Simulation summary

CaClI (space group C2/m), 1.5 GPa by rVV10 -> volume per atom 32 A^3/atom
Mg2AgPtSb2 (space group P-4m2) by LDA -> volume per atom 21 A^3/atom